DFT results

Br2 on clean Si(100)-p(2×2) with buckled dimers, coverage 0.85 per nm², reacted: split into 2 × Br (on Si), 1 Br-Br bond opened; r2SCAN+rVV10; shortest bond from adsorbate Br to surface Si 2.24 angstrom
Si2 Ti1 [No. 63], oxygen displaced off-center from the silicon lattice site, the 4c Si site whose nearest neighbor is Si at 2.38 Å; r²SCAN (remark: not checked against measurements); relative formation energy of O (most stable site = 0) under extreme Ti-rich conditions, at which a native defect forms at no energy cost 0.00 eV; relative formation energy of O (most stable site = 0) under extreme Si-rich conditions, at which a native defect forms at no energy cost 1.17 eV; E_f − E_f,min for O sites at mid-range chemical potentials 0.00 eV
wurtzite AlN [No. 186], zinc on the aluminum site neighboring interstitial hydrogen, charge 0, C3v symmetry, local vibrational mode: the only one, mainly a stretch of N-H; HSE06 at r2SCAN's lattice; harmonic frequency ω 3605 cm^-1
Si2 Ta1 [No. 180], randomly distributed O interstitials, 12.2 per 100 lattice sites; PBEsol (remark: the interstitials may not be on their most stable site); Fermi-level DOS per atom 0.31 states/(eV atom)
clean Mo(110), O atom (bonded to 2 H, and to Mo of the surface) of intact adsorbed H2O, coverage 0.89 per nm²; r2SCAN on r2SCAN+rVV10 geometries (remark: at best metastable, as a reacted form is lower); Bader effective charge of oxygen in the ground state -1.32 e; Bader atomic charge q(O) in the core-hole final state, hole charge counted -1.05 e; Bader electron gain ΔN of the adsorbate in response to core ionization (overestimates the transferred charge) 0.61
interstitial Ti in amorphous TiN, relaxed from the largest voids, mean over sites; PBEsol on r2SCAN geometries (remark: the same calculation in r2SCAN missed its lab check; a learned potential made the glass; single hops understate the barrier to diffusion); migration barrier of the lowest-energy single hop, relative to its starting site 1.75 eV; E_sol(TS) of the lowest-barrier hop, ref. bulk Ti 0.45 eV
amorphous InGaZnO4 of low density (4.75 g/cm³), O atom (bonded to 2 Ga and 1 Zn; 3.01 Å from the defect) at an O vacancy holding one H (charge +1; as H on metal; the missing O was bonded to 2 Ga and 1 Zn; nearest metals Ga at 1.7 Å, Ga at 1.9 Å, Zn at 2.3 Å, Ga at 3.6 Å and In at 3.8 Å); HSE06 on r2SCAN geometries (remark: such values missed their lab check; a learned potential made the glass); oxygen-17 quadrupolar coupling C_Q 4.60 MHz
dissociation of SiH2OCH(CH2N(CH3)2)(CH3)* into dmap* and SiH2* on the Si-terminated NiSi2(111) surface, dmap: 1-dimethylamino-2-propoxide; optB88-vdW//rev-vdW-DF2 (remark: not checked against measurements); ΔE of reaction with adsorbates at infinite separation 0.05 eV
the aqueous oxidation of the Si-Ge bond of Si(OSiH3)3-GeH3 (a cluster model of SiGe under its native oxide) by HO2⁻, 3 further explicit waters, etchant at 1 mol/L, multistep oxidation; PBE0-D3(BJ)/SMD//B3LYP-D4 (remark: this method missed its lab check; no saddle was found, so a constrained structure stands in for it); Gibbs free energy of the first transition state (Si-O bond formation) relative to the separated reactants at 25 °C 37.0 kJ/mol
CaMo6S8 [R-3], r2SCAN structure; r2SCAN + spin-orbit coupling + Boltzmann transport with a constant mean free path (remark: not checked against measurements); Δρ⊥/ρ0 (orbital, averaged over three axes, Bλ = 100 T·nm) 1.3 %; Δρ⊥/ρ0 (orbital, averaged over three axes, Bλ = 1000 T·nm) 45 %; longitudinal orbital magnetoresistance Δρ/ρ at Bℓ = 100 T nm, averaged over three axes 0.70 %; longitudinal orbital magnetoresistance Δρ/ρ at Bℓ = 1000 T nm, averaged over three axes 23 %
near-interface Si dangling bond with two C and one N back-bonds at nitrided SiO2 on 4H-SiC(11-20), 0.6 Å into the 4H-SiC from interface 2, total charge 0, reaction: Si• + H2 → Si-H + H; LC-ωPBE (remark: one path at one site in one model; the same calculation in HSE06 missed its lab check); EIS relative to neutral DB + H2(g) 0.47 eV; reaction energy at infinite separation of reactants and products 0.53 eV
gaseous Mn(EtCp), name: (ethylcyclopentadienyl)manganese; r2SCAN-D4//ωB97X-D3(BJ); IE_v 6.91 eV; adiabatic ionisation energy 6.65 eV
the gas-phase oxidative addition IrCp(CO) + HCl → IrHCpCl(CO); ωB97X-D3(BJ); r_Cl–H (broken bond, product geometry) 2.67 angstrom; Mayer's bond order for the ruptured chlorine-hydrogen bond in the reaction product 0.00; distance between the newly bonded Ir and Cl atoms in the product 2.34 angstrom; Mayer bond index for the Ir-Cl bond formed in the product 0.79; distance between the newly bonded Ir and H atoms in the product 1.57 angstrom; Mayer bond index for the Ir-H bond formed in the product 0.86
SiN(C(CH3)(NCH(CH3)2))(CH(CH3)2) surface species on Cu(111); rev-vdW-DF2 (remark: this method missed its lab check); formation energy relative to CH4(g), NH3(g), SiH4(g) and H2(g) 5.65 eV
Al2 Cu1 [No. 140], platinum on the copper site, rich limits set by the pure elements or spontaneous vacancies, ignoring other compounds; r²SCAN (remark: not checked against measurements); solution energy of Pt under Cu-rich conditions, relative to bulk Pt -1.77 eV; solution energy of Pt under Al-rich conditions, relative to bulk Pt -2.24 eV
the gas-phase reaction BH(NMe2)2 → B(NMe2)2 + H; a collision-limit estimate on ωB97M-V//PBE0-D3(BJ) (remark: not checked against measurements); log10 of an upper bound on the high-pressure rate constant in s⁻¹ at 200 °C -32.5; log10 of an upper bound on the high-pressure rate constant in s⁻¹ at 300 °C -23.9; log10 of an upper bound on the high-pressure rate constant in s⁻¹ at 400 °C -17.8
zinc blende GeSi, calcium on the silicon site, ordered model, neutral, Ca relaxed off the site, 1e20 defects/cm³; r2SCAN + T-matrix and Boltzmann transport (remark: this method missed its lab check; rough, as its electronic state depends on the k-points; the real, disordered material conducts heat much less well; rough, as an atom is too loosely held to be harmonic; sensitive to a small gap between the defect's levels); defect contribution to the mean phonon scattering rate at 0.5 THz 0.098 ns⁻¹; defect contribution to the mean phonon scattering rate at 1 THz 10 ns⁻¹; defect contribution to the mean phonon scattering rate at 1.5 THz 16 ns⁻¹; defect contribution to the mean phonon scattering rate at 2 THz 120 ns⁻¹; defect contribution to the mean phonon scattering rate at 3 THz 140 ns⁻¹; defect contribution to the mean phonon scattering rate at 4 THz 120 ns⁻¹
a free-standing (-111) film of 3 cation layers cut from monoclinic (P21/c) ZrO2, with 4 H2O taken up on each face per 44 Å² cell; r2SCAN+rVV10 (remark: not checked against measurements; some molecules are loosely bound and turn easily; sensitive to the arrangement of H); absolute electrostatic potential energy difference between the vacuum regions on either side of the slab 0.92 eV; IE shift vs. bare film (from bulk Ev, avg. of both faces) -1.05 eV
amorphous In-Ga-Zn oxide (In:Ga:Zn = 10:1:1), O atom (neighbours In at 2.02 Å (which has 5 O), In at 2.04 Å (5 O), In at 2.15 Å (4 O); 3.19 Å from the defect) at an O vacancy (charge 0; the missing O was bonded to 2 In and 1 Ga; nearest metals In at 1.7 Å, In at 1.8 Å, Ga at 2.2 Å, In at 3.6 Å and Zn at 3.8 Å); r2SCAN with a full core hole (remark: such values missed their lab check; a learned potential made the glass; it may ionize in a larger cell); O K-edge onset energy relative to that of the same atom in the defect-free cell -0.57 eV; O K-edge XAS centroid shift vs. the same atom in the defect-free structure 0.04 eV
anion-doped polar o-Hf0.5Zr0.5O2 with 6.25% of the anion sites occupied by N and 3.12% of the O sites vacant as charge compensation, stress-free, one quasi-random Hf16Zr16O58N4 cell, single domain, axis 1 the long one and 3 along the polarization as counted from fluorite; LDA (remark: not checked against measurements; the polar phase is strongly distorted); elastic stiffness constant C44 69 GPa; elastic stiffness constant C55 75 GPa; elastic stiffness constant C66 102 GPa
bond scission of adsorbed AlCl2 that gives AlCl* and Cl* on rhodium (111); harmonic transition-state theory on RPBE//rev-vdW-DF2; decadic logarithm of the forward rate coefficient in s⁻¹ at 200 °C 10.0; decadic logarithm of the forward rate coefficient in s⁻¹ at 300 °C 10.4; decadic logarithm of the forward rate coefficient in s⁻¹ at 400 °C 10.7; log10(k_rev/s⁻¹) at 300 °C, per site at unit coverages 10.1
Sc-doped layered hexagonal GaN (33.3% of cation sites, layers held flat), clamped to the wurtzite phase's (0001) plane at 0% biaxial strain, one quasi-random Ga32Sc16N48 cell; r2SCAN+rVV10 (remark: not checked against measurements); a 3.299 angstrom; c-axis length 4.829 angstrom
non-crystalline In–Ga–Zn oxide with [In]:[Ga]:[Zn] = 4:2:3, O atom (bonded to 3 In and 1 Zn; 3.63 Å from the defect) at an O vacancy holding one H (charge -1; as H on metal; the missing O was bonded to 1 In, 1 Ga and 2 Zn; nearest metals In at 1.4 Å, In at 2.1 Å, In at 2.1 Å, Zn at 3.0 Å and Ga at 3.4 Å); r²SCAN (remark: not checked against measurements; a learned potential made the glass; metals trap two of the electrons, and in HSE06 such forms are almost never as stable as charge +1; without the cell's charged background, about 0.2 eV higher per unit of positive charge; with the core hole its sign may differ); ΔEB(O 1s, initial state) with respect to the pristine-film O average -0.14 eV; initial-state O 1s core-level binding energy shift relative to the same atom in the defect-free structure -0.15 eV
the aqueous cleavage of the Ge-Si bond of GeH(GeH3)(SiH3)-SiH3 (a cluster model of SiGe) by OH⁻, 3 further explicit waters, etchant at 1 mol/L, direct path with no adduct; r2SCAN-D4/SMD//B3LYP-D4 (remark: this method missed its lab check; no saddle was found, so a constrained structure stands in for it); Gibbs free energy ΔG of transition state 1 (where Ge–O forms, Ge–Si breaks and H is transferred) relative to the reactants at infinite separation at 25 °C 133.7 kJ/mol
hexagonal wurtzite Al0.67Sc0.33N with 8.33% anion-site P doping, stress-free, one quasi-random Al32Sc16P4N44 cell; r2SCAN+rVV10 (remark: this method missed its lab check); electromechanical coupling coefficient k_t² 10.6 %
a-Si3N4 (4.3 NH2/nm², 4.3 NH/nm²) vs. a-SiO2 (4.1 OH/nm²), initial uptake of tricarbonyl(trimethylenemethane)ruthenium after the inhibitor (dimethylamino)trimethylsilane (100 Pa; a layer with a one-molecule gap in each cell wherever it stays), precursor at 10 Pa; transition-state theory on optB88-vdW//r2SCAN+rVV10 (no better than guessing on published processes) (remark: r2SCAN+rVV10 missed its lab check on sticking probabilities; first steps on ideal surfaces, not a film's selectivity; one patch of a glass that a learned potential made; the limits are for a further step that takes 1 s or no time; the reference surface relaxed to a lower form; the slab has a lower form; this approach missed its lab check on selectivity; uptake on SiO2 is rough); lower bound on log₁₀(r_Si3N4/r_SiO2) at 150 °C 4.0; lower bound on log₁₀(r_Si3N4/r_SiO2) at 250 °C 1.9; log10(r_Si3N4/r_SiO2) upper bound (150 °C) 8.9; log10(r_Si3N4/r_SiO2) upper bound (250 °C) 9.3
a-SiO2 with a surface OH coverage of 4.1 per nm², bis(cyclopentadienyl)cobalt adsorbed on a full inhibitor layer of acetic acid (bound by AcOH + OH* → C2H3O2* + H2O; 3.4 per nm²), 1.45 nm² cell; transition-state theory on HSE06-D3(BJ)//r2SCAN+rVV10 (remark: not checked against measurements; one patch of a glass that a learned potential made; the slab has a lower form; with estimated vibrations); Arrhenius activation energy for molecular desorption (250 °C) 0.53 eV; log10 of the molecular desorption rate constant in s⁻¹ at 150 °C 9.9; log10 of the molecular desorption rate constant in s⁻¹ at 250 °C 11.1; log10 of the molecular desorption rate constant in s⁻¹ at 350 °C 11.9
amorphous MoO3 with 4.1 OH per nm² (a model of molybdenum's native oxide), inhibitor layer of ethanol (bound by EtOH + OH* → C2H5O* + H2O), 1.46 nm² cell; optB88-vdW//r2SCAN+rVV10 (remark: r2SCAN+rVV10 missed its lab check on layers' densities and losses; one patch of a glass that a learned potential made); full-layer coverage, until sites run out or further molecules gain over 0.6 eV less than the first 3.4 molecules per nm²
non-crystalline In–Ga–Zn oxide with [In]:[Ga]:[Zn] = 4:1:1, O atom (bonded to 1 In, 1 Ga and 1 Zn at 1.83 to 2.12 Å), defect-free, quenched sample 1; r2SCAN with semicore states (remark: such values missed their lab check; a learned potential made the glass); oxygen-17 quadrupolar coupling C_Q 4.60 MHz
ZrO2:Ge (Pca2₁, Ge on 6.25% of cation sites), (001) film at -3% biaxial strain, one quasi-random Zr30Ge2O64 cell; r2SCAN+rVV10; Ge effective coordination number 5.7; mean Ge bond length 1.916 angstrom; Zr effective coordination number 6.7; mean Zr bond length 2.119 angstrom; O effective coordination number 3.3; mean O bond length 2.100 angstrom
Ga3 Hf2 [No. 43], r2SCAN structure, axes c < a < b; PBEsol + Boltzmann transport with a constant relaxation time (remark: the same calculation in r2SCAN missed its lab check on Hall coefficients for a constant mean free path); initial slope dρ_H/dB of the ordinary Hall resistivity for B ∥ a at 295 K (negative if electron-like) 2.69 ×10⁻¹⁰ m³/C; ordinary RH at 295 K (H ∥ b, low-field limit, negative if electron-like) 0.564 ×10⁻¹⁰ m³/C; weak-field ordinary Hall constant at 295 K for a c-axis field (positive if hole-like) 6.33 ×10⁻¹⁰ m³/C; directional mean of the ordinary Hall coefficient for ωcτ ≪ 1 at 295 K (RH < 0 for electrons) 3.20 ×10⁻¹⁰ m³/C
the gas-phase dissociation BCl2(OH) → BCl2 + OH; B2GP-PLYP-D3(BJ)//ωB97X-D3(BJ) (remark: not checked against measurements); bond dissociation energy at 0 K 6.24 eV